Computed values

When the recoil ejection of SH from the surface of Ge(100)-(2×1), with one SH and one H on each dimer, and every SH on the same side of the row (recoil: 3.325 eV to whole SH, direction: outward normal, surface attachment: 1 S-Ge bond, depth of group's S below highest atom: 0.23 Å, cell: 1.28 nm², temperature: 0 K, one trajectory) is calculated with r2SCAN molecular dynamics, the sphere-integrated magnetic moment on the SH fragment after 13.09 fs is 0.00 Bohr magnetons, the sphere-integrated magnetic moment on the SH fragment after 26.08 fs is 0.00 Bohr magnetons, the sphere-integrated magnetic moment on the SH fragment after 45.88 fs is 0.00 Bohr magnetons, the sphere-integrated magnetic moment on the SH fragment after 70.08 fs is 0.42 Bohr magnetons and the sphere-integrated magnetic moment on the SH fragment after 103.08 fs is 0.49 Bohr magnetons.